When AgCl2Na [#38] is calculated with PBE, the me* is 0.32 m_0.

When S4Te2Ti3 [#164] is calculated with PBE+D3(BJ), the density of states N(E) averaged over approximately EF ± 0.2 eV is 0.412 states/eV per atom.

When AlN5Sc4 [#166] (-2.4% (0001) biaxial strain) is calculated with PBE, the strain along the (0001) plane normal is 0.947 %.

When Ge2MoSi4W2 [#12] is calculated with PET-OMAD-S (machine-learned potential), the volume is 13.8 Å³/atom.

We ran EAM (force field) on Co2Fe5Ni3 [#123] and found that its elastic modulus C44 is 98.01 GPa.

When C7GeSi7Sn [#156] (uniaxial strain ∥ [0001]: -1%) is calculated with PBE, the density of states N(E) averaged over approximately EF ± 0.4 eV is 0.129 states/eV per atom.

When EuSn3 [P4/mmm] is calculated with WC, the magnetic moment is 0.00 μ_B/atom.

We ran PBE+U on MnNiO12V4 [#5] and found that its cell length a is 10.21 Å, its b-axis lattice constant is 9.192 Å, its lattice parameter c is 5.914 Å and its angle between the a and c axes of the conventional cell is 110.9 °.

When CuCrAsCl [R3m] is calculated with PBE, the magnetic moment is 0.75 μ_B/atom.

When Cd5SSe3Te [#44] is calculated with r²SCAN+rVV10, the volume is 28.8 Å³/atom.

We ran LDA on CsGaOSe [#25] (pressure: 1 GPa) and found that its density of states N(E) averaged over approximately EF ± 0.2 eV is 0.236 states/eV per atom and its average vF is 3.500 10⁵ m/s.

When In2GaAlO6 [Cm] (-3% uniaxial strain along [010], other dimensions held) is calculated with PBEsol, the nearest-neighbor distance averaged over all atoms is 1.917 Å, the minimum distance from In to its nearest neighbors is 1.978 Å and the d_max from In to its first coordination shell is 2.300 Å.